HfTl2O3 [F-43m, no. 216] was studied in r²SCAN, where its magnetic moment per atom equals 0.00 μB/atom. Within r²SCAN, hafnium [P4_132, no. 213] is found to have a bulk elastic modulus of 102 GPa. In experiments on Hf (phase not stated), the bulk modulus is 109 GPa (298 K, isothermal). Within r²SCAN, Hf2LuCsO6 [P-31m, no. 162] is found to have a bulk elastic modulus of 53 GPa. Within r²SCAN, a (100)-oriented zircon-type lutetium orthovanadate surface [I4_1/amd, no. 141] is found to have a surface formation energy of 0.68 J/m2. silicon carbide [Aem2, no. 39] was studied in r²SCAN, where its bulk elastic modulus equals 202 GPa. Experiment gives SiC (β, F-43m) a bulk modulus of 220 GPa. Within r²SCAN, Lu4CaTlNaO8 [P2/c, no. 13] is found to have a shear elastic modulus of 35 GPa and an E of 91 GPa. Within r²SCAN+U, a (010)-oriented Ti5Cu2O11 surface [P1, no. 1] (on: cation) is found to have a ΔE_ads(CO) at a metal/metalloid cation site of -0.88 eV, a ΔE_ads(H2O) at a metal/metalloid cation site of -0.97 eV and an adsorption energy difference (CO minus H2O) at a metal or metalloid cation site of 0.09 eV. Ti2IrO6 [P42/mnm] was studied in r²SCANh, where its computed energy gap equals 0.86 eV. Within r²SCAN, Ti2TaN3 [P63/mmc] (no spin) is found to have a cell volume per atom of 9.9 Å³/atom. Al8BiAg15B8Se32 [P-4, no. 81] was studied in r²SCANh, where its computed energy gap equals 1.13 eV. Within r²SCAN, Li7TlAg32F40 [P4] is found to have a crystal density of 7.04 g cm⁻³, an energy relative to competing phases of 30 meV atom⁻¹ and an atomization energy per atom of 3.26 eV per atom. Sn3Mg2Se8 [P4_332, no. 212] was studied in r²SCAN+rVV10, where its cell volume per atom equals 26.4 Å³/atom. ordered Cd0.75Zn0.25P2 [P2_1, no. 4] was studied in r²SCAN, where its bulk elastic modulus equals 65 GPa. Within HSE, CaAuBF10 [P3, no. 143] is found to have a computed energy gap of 4.52 eV. AuHf2P3O12 [C2, no. 5] was studied in HSE, where its computed energy gap equals 4.81 eV. Within HSE, IrPt4Cu9Ga2 [Cmmm] is found to have a computed energy gap of 0.00 eV.